Calculated properties

According to RPBE on rescaled r2SCAN geometries, one O atom captured by the C monovacancy in V2AlC (vanadium aluminum carbide) [P6_3/mmc] (remark: not checked against measurements) has a log10 of the vacancies per host atom needed to trap half of the O (100 °C) of -16.2, a log10 of the vacancies per host atom needed to trap half of the O (400 °C) of -9.2 and a log10 of the vacancies per host atom needed to trap half of the O (800 °C) of -6.0.